| formula | case | theory | remark | E(+3/+2) − E_V in bixbyite In2O3 [eV] |
|---|---|---|---|---|
| substitutional W on the In site near the amorphous Al2O3/bixbyite In2O3(001) interface | 0.9 Å away from interface 1, within the bixbyite In2O3 | HSE06 | one site in one model; this method missed its lab check | 2.51 |